Simulation summary

Q: What does M05-2X give for Te₂Se in R3m (-1.2% biaxial strain in the (0001) plane)?
A: The calculated VBM–CBM gap is 2.61 eV.

Q: What does HSE06 give for caesium hexafluorosilicate in Fm3̄m (-1% biaxial strain in the (111) plane)?
A: The calculated VBM–CBM gap is 9.15 eV.

Task: estimate the HSE12 result for ordered WS₀.₅Se₁.₅ in P3m1.
Answer: calculated VBM–CBM gap 1.57 eV

Task: estimate the rVV10 result for C₈H₇Cl₄N₂O₂ in P2₁/m (at 4.5 GPa).
Answer: calculated VBM–CBM gap 0.00 eV

Q: What does LDA give for MgSnS₃ in R3̄?
A: The calculated VBM–CBM gap is 1.13 eV.

Q: What does PBEsol+SOC give for MnIr₂Al₃ in P4/mmm (-3.6% biaxial strain in the (110) plane)?
A: The calculated VBM–CBM gap is 0.00 eV.

Q: What does r2SCAN give for CdGd₃O in R3̄m?
A: The calculated VBM–CBM gap is 0.00 eV.

Task: estimate the HSE06 result for RbTaP₂O₈ in C2/m (+1% uniaxial strain along [001]).
Answer: calculated VBM–CBM gap 5.04 eV

Task: estimate the PBEsol result for MnAgGa₂Te₄ in I4̄2m.
Answer: calculated VBM–CBM gap 0.00 eV

Q: What does HSE06+D3(BJ) give for V₂TiWS₈ in Pmm2?
A: The calculated VBM–CBM gap is 0.00 eV.

Task: estimate the HSE06@PBE result for SnSi5C6 in R3 (-2% uniaxial strain along [0001]).
Answer: calculated VBM–CBM gap 3.37 eV

Task: estimate the evGW0@r²SCAN result for SbN₉ in R3̄.
Answer: calculated VBM–CBM gap 5.26 eV